DFT results

When Al$_5$RhZr (space group P4/mmm) is calculated with hybrid DFT (HSE06), the bulk modulus B is 123 GPa.
We ran DFT-PBEsol on Cu$_2$ZrNb (space group P4mm) and found that its bulk modulus B is 153 GPa.
When La2AgCu (space group Fm-3m) is calculated with BEEF-vdW, the bulk modulus B is 50 GPa.
When AlCuCoIr (space group F$\bar{4}$3m) is calculated with DFT-PBEsol, the bulk modulus B is 215 GPa.
When Cd$_5$Pt (space group P$\bar{6}$m2) is calculated with DFT-PBEsol, the bulk modulus B is 78 GPa.
We ran PET-OMat-S (machine-learned potential) on Sc2N (space group R-3m) and found that its bulk modulus B is 92 GPa.
We ran DFT-PBEsol on InZnHf$_4$N$_2$ (space group P$\bar{6}$m2) and found that its bulk modulus B is 156 GPa.
We ran DFT-PBEsol on AgAuRb$_2$S$_2$ (space group C2/m) and found that its bulk modulus B is 16 GPa.
When ZnIn$_3$ (space group Pm$\bar{3}$m) is calculated with PET-OMAD-S (machine-learned potential), the bulk modulus B is 43 GPa.
When Ca3Zn2Ga (space group P4/mmm) is calculated with WC, the bulk modulus B is 41 GPa.
We ran PET-OMat-S (machine-learned potential) on Ba2PbS3 (space group P-3m1) and found that its bulk modulus B is 44 GPa.
When ordered Mo$_{0.5}$W$_{0.5}$S$_3$ (space group C2/m) is calculated with GFN1-xTB (tight binding), the bulk modulus B is 71 GPa.
We ran DFT-PBEsol on Zn$_3$HgSeS$_3$ (space group Pmm2) and found that its bulk modulus B is 70 GPa.
When AuSr$_2$O$_2$Cl (space group R$\bar{3}$m) is calculated with PET-OMAD-S (machine-learned potential), the bulk modulus B is 53 GPa.
We ran PET-OMat-S+D3(BJ) (machine-learned potential) on MgAl2Se4 (space group I-42m) and found that its bulk modulus B is 41 GPa.
We ran DFT (r2SCAN) on orthorhombic calcium chloride (space group Pnnm) and found that its bulk modulus B is 25 GPa.
We ran PET-MAD-S 1.6 (machine-learned potential) on SrLaGa4 (space group I-4m2) and found that its bulk modulus B is 53 GPa.
We ran SevenNet-0 (machine-learned potential) on Pt2Zn2Ge (space group P-3m1) and found that its bulk modulus B is 134 GPa.
We ran DFT-PBEsol on Ti$_2$Y$_2$SiGe (space group Imma) and found that its bulk modulus B is 95 GPa.
We ran DFT-PBEsol on AlIn$_2$NAs$_2$ (space group P3m1) and found that its bulk modulus B is 74 GPa.
We ran PET-OMat-S (machine-learned potential) on Ga$_2$BP$_3$ (space group I$\bar{4}$m2) and found that its bulk modulus B is 99 GPa.
When Zr4Ta4AgAu3 (space group I4mm) is calculated with PET-OMAD-S (machine-learned potential), the bulk modulus B is 144 GPa.
We ran GFN1-xTB (tight binding) on Si$_3$GeSn$_2$ (space group I$\bar{4}$m2) and found that its bulk modulus B is 71 GPa.
We ran PET-MAD-S 1.6 (machine-learned potential) on AlZnIrTi (space group F$\bar{4}$3m) and found that its bulk modulus B is 162 GPa.